## an O vacancy near the interface of orthorhombic HfO2(100) on amorphous Al2O3, 4.6 Å into the orthorhombic HfO2 from interface 2, at a site bonded to 3 Hf
HSE results
remark: one site in one model; this method missed its lab check
frozen-geometry +2 → +1 transition level above the valence-band top of orthorhombic HfO2: 4.82 eV
reorganization energy in the final charge state, q = +2 → +1: 1.21 eV
frozen-geometry +1 → +2 transition level above the valence-band top of orthorhombic HfO2: 2.38 eV
reorganization energy in the final charge state, q = +1 → +2: 1.24 eV
total mass-weighted displacement, +2/+1: 4.5 amu^½ Å

## interstitial H near the orthorhombic HfO2(100)/amorphous SiO2 interface, distance to interface 1 = 0.7 Å, in a-SiO2, CN(O) = 1 at q = +1, CN(Si) = 1 at q = -1
HSE results
remark: one site in one model; a metastable level; this method missed its lab check
frozen-geometry 0 → -1 transition level above the valence-band top of orthorhombic HfO2: 2.79 eV
reorganization energy in the final charge state, q = 0 → -1: 1.84 eV
total mass-weighted displacement, 0/-1: 4.1 amu^½ Å